First-principles data

KMg3ZnPAs2 [Pmm2] | DFT (PBEsol) | formation energy: -0.5 eV per atom
Cd1 Mg1 O3 Zn1 [P-3m1, No. 164], -1% strain applied along the [0001] axis | HSE06 hybrid DFT | calculated band gap: 2.7 eV
O5 Ta2 [Cmmm, No. 65], (100) biaxial strain, ε = +2.4% | SevenNet-0 (machine-learned potential) | energy relative to the unstrained cell: 22.34 meV/atom | mean in-plane stress, positive in tension: 10.10 GPa
H4 K1 N1 S4 W1 [I-4, No. 82] | rVV10 | formation energy: -0.7 eV per atom
Ag3 Cl4 Cu1 [I-42m, No. 121], (100) biaxial strain, ε = +1.2% | HSE06 hybrid DFT | calculated band gap: 2.2 eV
Ti2TaCN2 [Imm2] | HSE06 hybrid DFT | volume: 10 Å³ per atom
C1 Zn2 [P6_3/mmc, No. 194], lattice parameters set to Al2C values | HSE06 hybrid DFT | density of states within about 0.2 eV of the Fermi level: 0.362 states/eV per atom
Mg2 O3 Zn1 [I4/mmm, No. 139] | DFT (PBEsol) | volume: 9 Å³ per atom
Ba2Ca2P2O [I4/mmm], on the lattice of Ba2Ca2As2O | DD-r2SCANH | calculated smallest direct gap: 1.676 eV
In2 N4 Sc1 Y1 [C2/m, No. 12] | DFT (PBEsol) (remark: doubtful) | hole mass (harmonic mean over directions): 0.600 m_e
Co2 Mo5 W1 [P-4m2, No. 115] | SevenNet-0 (machine-learned potential) | transverse speed of sound in a polycrystal: 2.554 km/s | elastic Debye temperature: 349.8 K
Ti2 W7 [P-3m1, No. 164] | DFT (PBEsol) | volume: 16 Å³ per atom
Cu2Co2PtNi [P4/mmm], -0.5% biaxial strain in the (001) plane | EAM (force field) | lowest optical phonon at the zone centre (negative if imaginary): 76.13 cm⁻¹
Au3 Bi1 Sb2 Sn6 [C2/m, No. 12] | r2SCAN meta-GGA | formation energy: 0.0 eV per atom
Al1 C1 Zr2 [R3m, No. 160] | PET-MAD-S 1.6 (machine-learned potential) | volume: 17 Å³ per atom
AgGaSe2 [P3m1] | HSE06 hybrid DFT | density of states within about 0.2 eV of the Fermi level: 0.088 states/eV per atom
Se1 Ti3 [R-3c, No. 167] | DFT-LDA | volume: 18 Å³ per atom
Fe5 W3 [P4/mmm, No. 123] | PBEsol+SOC | net magnetic moment: 1.2 μB per atom
Ba10 Ca1 La1 [I4/mmm, No. 139] | PET-MAD-S 1.6 (machine-learned potential) (remark: doubtful: the cell and its end members may not have kept one structure) | energy of mixing from Ba5Ca and Ba5La in the P4/mmm structure: 6.915 meV/atom
Hf2 Ni1 Zr1 [P4/mmm, No. 123] | SevenNet-0 (machine-learned potential) | volume: 19 Å³ per atom
Al1 Ga1 P1 Sb1 [P-4m2, No. 115] | DFT (PBEsol) | hole mass (harmonic mean over directions): 0.150 m_e | shear modulus (Hill average): 37.37 GPa | Young's modulus (Hill average): 94.38 GPa | elastic constant C11: 124.7 GPa | elastic constant C12: 25.52 GPa
CaAl2Te4 [Cccm] | HSE03+SOC | calculated band gap: 1.8 eV
Ge3Si3C2 [Pmm2], at 3 GPa | GFN1-xTB (tight binding) | lowest optical phonon at the zone centre (negative if imaginary): 72.81 cm⁻¹
Al1 O4 Ta1 [I4_1/a, No. 88] | DFT (PBEsol) | calculated smallest direct gap: 3.635 eV
Fr2CuAgTiSe4 [C222] | r2SCAN meta-GGA | lowest optical phonon at the zone centre (negative if imaginary): 22.63 cm⁻¹
Na1 Sc1 Se2 [R3m, No. 160] | RPA@r2SCAN | formation energy: -1.7 eV per atom
Bi2 Fe1 [I4/mcm, No. 140] | r2SCAN meta-GGA (remark: without LO-TO splitting) | highest zone-center phonon frequency: 117 cm⁻¹
S1 Se2 Sr3 [Immm, No. 71] | DFT (PBEsol) | mean electronic relative permittivity: 5.216 | long-wavelength refractive index (mean over directions): 2.284
TaNb2MoP4 [Pmm2] | PET-OMat-S (machine-learned potential) | bulk modulus: 192 GPa
B2 F8 Ta1 [C2/m, No. 12] | rVV10 | lowest optical phonon at the zone centre (negative if imaginary): 50.09 cm⁻¹
Mg3 S4 Sr1 [Cmmm, No. 65] | BEEF-vdW | transverse speed of sound in a polycrystal: 3.722 km/s | elastic Debye temperature: 449.1 K
Ca1 La1 P1 Te1 [R3m, No. 160] | DFT (PBEsol) | volume: 29 Å³ per atom